Simulation summary

## dissociative ionization of gas-phase Re(O)H by electron impact to give ReO⁺ + H + 2e⁻
ωB97M-V//ωB97X-D3(BJ) results
remark: not checked against measurements; a ground state's spin is unsure
reaction threshold energy from thermochemistry at 0 K: 11.87 eV

## RhSi (space group Pnma), Ti on Si's site
r2SCAN + defect scattering theory results
remark: not checked against measurements; only the initial slope, as a whole at.% may add far less
orientationally averaged specific residual resistivity (dilute limit): 75.1 μΩ cm per at.%
Δρ_0,a/c in the dilute limit: 171 μΩ cm per at.%
b-axis residual resistivity per atomic percent in the dilute limit: 14.1 μΩ cm per at.%
Δρ_0,c per at.% in the dilute limit: 40.5 μΩ cm per at.%

## an isolated pair of neutral Li and Ne atoms, lowest electronic state found, relative to the separate atoms
scalar-relativistic ωB97M-V results
remark: not checked against measurements
energy relative to the separated atoms at R = 2 Å: 0.229 eV
energy relative to the separated atoms at R = 2.2 Å: 0.174 eV
energy relative to the separated atoms at R = 2.4 Å: 0.135 eV
energy relative to the separated atoms at R = 2.6 Å: 0.103 eV
energy relative to the separated atoms at R = 2.8 Å: 0.076 eV

## antipolar o-Hf0.5Zr0.5O2 (010) film (Pbca, freestanding, 6 cation layers thick), indexed on a 10.0 × 5.2 × 5.1 Å cell, Hf and Zr in alternate planes, in-plane lattice relaxed, with areas as cut, bare
r2SCAN+rVV10 results
remark: not checked against measurements
bond length averaged over cation layer 1 counting inward from the surface with the higher vacuum level E_vac: 2.053 Å
bond length averaged over cation layer 2 counting inward from the surface with the higher vacuum level E_vac: 2.139 Å
bond length averaged over cation layer 3 counting inward from the surface with the higher vacuum level E_vac: 2.145 Å
bond length averaged over cation layer 4 counting inward from the surface with the higher vacuum level E_vac: 2.145 Å
bond length averaged over cation layer 5 counting inward from the surface with the higher vacuum level E_vac: 2.137 Å
bond length averaged over cation layer 6 counting inward from the surface with the higher vacuum level E_vac: 2.065 Å

## clean Ru(0001), reaction HfCp(NMe2)3 → C11H22HfN3* + H* (by C-H scission; HfCp(NMe2)3 = (cyclopentadienyl)tris(dimethylamido)hafnium) at a full inhibitor layer of butanethiol (bound by BuSH → C4H9S* + ½ H2; 5.7 per nm²), at a gas pressure of 10 Pa, in a 1.57 nm² simulation cell
transition-state theory on optB88-vdW//r2SCAN+rVV10 results
remark: not checked against measurements; a surface atom is drawn up, over an unknown barrier; from a constrained structure, not a true saddle; the inhibitors move aside, over an unknown barrier; with estimated vibrations
Arrhenius activation energy of the reaction from the adsorbed state at 250 °C: 5.84 eV
log10(k/s⁻¹) from the adsorbed state at 250 °C: -47.9
decadic logarithm of the reaction probability per incident molecule at 250 °C: -59.4

## amorphous 2:1:1 indium-gallium-zinc oxide, In atom (neighbours O at 2.06, 2.14, 2.21 and 2.30 Å; H at 1.78 Å; nearest metal In at 3.14 Å; 1.78 Å from the defect) at an O vacancy holding one H (charge -1; as H on metal; the missing O was bonded to 3 In and 1 Zn; nearest metals In at 2.0 Å, In at 2.1 Å, Zn at 2.3 Å, In at 2.5 Å and Zn at 3.3 Å)
r2SCAN ΔSCF results
remark: not checked against measurements; a learned potential made the glass; it may ionize in a larger cell; metals trap two of the electrons, and in HSE06 such forms are almost never as stable as charge +1; includes a lasting rearrangement of the glass; without the cell's charged background, about 0.2 eV higher per unit of positive charge
In 3d core-level shift (CLS) from the mean In binding energy in the pristine film: -0.02 eV

## isolated Mo atom on suspended pristine graphene, at the first-order saddle point of the penetration path
r2SCAN+rVV10 results
remark: the spin state depends on the k-mesh
Hirshfeld magnetic moment of Mo: 1.70 μ_B
total magnetic moment: 2 μ_B

## gaseous SiH3(CH2SiMe3), name: (trimethylsilylmethyl)silane
r2SCAN-D4//ωB97X-D3(BJ) results
remark: not checked against measurements
vertical ionization potential: 9.66 eV
adiabatic IP: 8.90 eV

## one In atom on a perfect InSe monolayer without a substrate
HSE06+rVV10 on r2SCAN+rVV10 geometries results
remark: the same calculation in r2SCAN+rVV10 missed its lab check; may not be converged
E_sheet + E_free atom − E_sheet+atom at the most stable site: 1.13 eV
transition-state energy for penetration relative to the free atom: 0.60 eV

## c-ZrO2 (110) slab in vacuum (Fm-3m, 5 cation layers), bare slab, symmetry preserved
HSE06 on r2SCAN+rVV10 geometries results
remark: not checked against measurements; keeps its phase only while its symmetry is held
specific surface energy (mean of both faces): 1.52 J m⁻²
ΔE vs. bulk monoclinic (P21/c): 863.8 meV per cation
magnitude of the vacuum-level step across the film: 0.00 eV

## silicon carbide (space group #186), H interstitial at the (4,4) quadruple Shockley stacking fault on the (0001) plane, 4H, Zhdanov symbol read toward the Si-face, q = +1, referenced to its lowest-energy site in bulk on the low-energy side of the polar stacking fault
r2SCAN (VASP) results
remark: not checked against measurements; a relaxation didn't converge; uncertain by about 0.01 eV from the potential step across the fault
relative defect energy ΔE at a site neighbouring 1 C, 5.4 Å from the fault mid-plane on the cation-face side: 0.208 eV
relative defect energy ΔE at a site neighbouring 1 C, 12.9 Å from the fault mid-plane on the cation-face side: 0.252 eV
site energy at 13.0 Å from the fault center toward the anion face, next to 1 C: 0.029 eV
site energy at 14.3 Å from the fault center toward the anion face, next to 1 C: 0.005 eV
site energy at 14.6 Å from the fault center toward the anion face, next to 1 C: 0.027 eV

## an isolated pair of neutral Mg and Zn atoms, lowest electronic state found, spin-unrestricted
scalar-relativistic r2SCAN results
net number of unpaired spins at a separation of 1.2 Å: 2
net number of unpaired spins at a separation of 1.3 Å: 2
net number of unpaired spins at a separation of 1.4 Å: 2
net number of unpaired spins at a separation of 1.5 Å: 2
net number of unpaired spins at a separation of 1.6 Å: 2
net number of unpaired spins at a separation of 1.8 Å: 0.00

## amorphous form of Ga2O3, Ga atom (bonded to 4 O; 2.38 Å from the defect) at an O vacancy holding one H (charge -1; as H on metal; the missing O was bonded to 4 Ga; nearest metals Ga at 1.2 Å, Ga at 1.5 Å, Ga at 3.2 Å, Ga at 3.4 Å and Ga at 3.4 Å)
HSE06 on r2SCAN geometries results
remark: such values missed their lab check; a learned potential made the glass; metals trap two of the electrons, and in HSE06 such forms are almost never as stable as charge +1
⁷¹Ga quadrupolar coupling constant C_Q: 19.0 MHz

## amorphous In-Ga-O with In:Ga = 1:5, Ga atom (neighbours O at 1.84, 1.85, 1.86 and 1.89 Å; nearest metal Ga at 3.28 Å; 3.02 Å from the defect) at interstitial H (charge 0; as unbonded H; nearest metals Ga at 2.2 Å, Ga at 2.9 Å, Ga at 3.0 Å, Ga at 3.1 Å and Ga at 3.1 Å)
HSE06 on r2SCAN geometries results
remark: a learned potential made the glass; this form is never the stable one in HSE06
s-projected atomic spin population (PAW sphere): -0.001 electrons
atomic p spin population (PAW sphere): -0.001 electrons
local d spin magnetization in the PAW sphere: 0.000 electrons

## gaseous Cr(CO)4
r2SCAN-D4//PBE0-D3(BJ) results
energy of the quintet relative to the singlet: 66.2 kJ/mol

## the reaction HBr* → Br* + H* on Mo(321)
RPBE//rev-vdW-DF2 results
remark: the saddle is mainly another motion than the bond's breaking
barrier height from the adsorbed reactant to the transition state: 0.08 eV
transition-state energy relative to the gas-phase reactant: -0.04 eV

## the gas-phase reaction AuMe3(py) → AuMe3 + pyridine, py: pyridine
ωB97M-V//PBE0-D3(BJ) results
remark: this method missed its lab check
bond dissociation enthalpy (BDE) at 298 K: 123.4 kJ/mol
ΔG_r at 298 K and 1 bar: 69 kJ/mol
ΔG_r at 500 K and 1 bar: 31 kJ/mol
ΔG_r at 700 K and 1 bar: -6 kJ/mol

## gas-phase dissociative electron attachment e⁻ + TiPhCl3 → TiCl3 + Ph⁻
ωB97M-V//ωB97X-D3(BJ) results
remark: not checked against measurements
reaction threshold energy from thermochemistry at 0 K: 1.37 eV

## amorphous 1:4:1 indium-gallium-zinc oxide, Zn atom (bonded to 4 O; 3.54 Å from the defect) at interstitial H (charge -1; as a hydroxyl; nearest metals Ga at 2.4 Å, Zn at 2.6 Å, In at 2.8 Å, In at 2.9 Å and Ga at 3.2 Å)
r2SCAN results
remark: not checked against measurements; a learned potential made the glass; metals trap two of the electrons, and in HSE06 such forms are almost never as stable as charge +1; without the cell's charged background, about 0.2 eV higher per unit of positive charge; with the core hole its sign may differ
initial-state Zn 1s binding energy relative to the average for zinc in the defect-free film: -0.18 eV
initial-state contribution to the Zn 1s binding energy shift, referenced to the same atom with no defect present: -0.09 eV

## AlN (wurtzite), Y content 8.33% of cation sites, (0001) epitaxial film, 0% biaxial strain, alloy modeled by one Al44Y4N48 SQS
r2SCAN results
remark: not checked against measurements
low-frequency dielectric constant for E ⊥ c, clamped cell: 8.48
ε_33^S (static): 10.29

## Cu/Cu(111), single adatom at an A-type step
transition-state theory on RPBE with r2SCAN+rVV10's prefactor results
remark: the same calculation in r2SCAN+rVV10 missed its lab check on barriers; only a scale, as the barrier is under 3 kT
rate constant k(25 °C) per path for terrace hops: 2.2e+11 s⁻¹
rate constant k(100 °C) per path for terrace hops: 3.4e+11 s⁻¹
rate constant k(250 °C) per path for terrace hops: 5.7e+11 s⁻¹
rate constant k(400 °C) per path for terrace hops: 7.5e+11 s⁻¹

## rutile SnO2 (space group P42/mnm), Mg on Sn's site, charge +1, spin 3/2, about Cs symmetry, nucleus: Sn with 6 O at 2.00 to 2.18 Å, 2.18 Å from the atom with the most spin, mean of 2 alike
HSE06 results
remark: a lower, rearranged state exists; the ground state is unsure; the isotropic part lacks core polarization
isotropic ¹¹⁹Sn hyperfine coupling constant A_iso: 39.9 MHz
¹¹⁹Sn dipolar hyperfine coupling T (A∥ = a_iso + 2T): 2.01 MHz

## amorphous 3:1:1 indium-gallium-zinc oxide, metal atom (of those within 4 Å) whose 1s level changes most at an O vacancy (charge +2)
HSE06 ΔSCF on r2SCAN geometries results
remark: not checked against measurements; a learned potential made the glass; some sites aren't minima in HSE06; some sites include a lasting rearrangement of the glass
1σ of the In 3d CLS (N = 10 sites with In as that atom): 0.30 eV

## amorphous SiO2 surface bearing 4.1 OH groups per nm², reaction O-[C4H12NSi]* + MoCp2H2 → O-MoH(C5H5)2* + [C4H12NSi]H (MoCp2H2 = bis(cyclopentadienyl)dihydridomolybdenum) at a full inhibitor layer of bis(dimethylamino)dimethylsilane (bound by SiMe2(NMe2)2 + H* → SiC4H12N* + C2H7N; 2.1 per nm²), at a gas pressure of 10 Pa, in a 1.45 nm² simulation cell
transition-state theory on r2SCAN+rVV10 results
remark: not checked against measurements; from a constrained structure, not a true saddle; one patch of a glass that a learned potential made; the slab has a lower form; with estimated vibrations
log10 of the attempt frequency for reaction from the adsorbed state in s⁻¹ at 250 °C: 12.7
log10(k/s⁻¹) from the adsorbed state at 250 °C: -24.9